1. Ni(tmeda)(C2H4)Cl adsorbed on Al/Ni-terminated NiAl(110), tmeda: tetramethylethylenediamine: rev-vdW-DF2 (remark: a bond is so stretched that an adsorbate may be little more than its pieces; some starts fell apart, so it may be short-lived) Ni-Cl bond length within the adsorbate 2.38 Å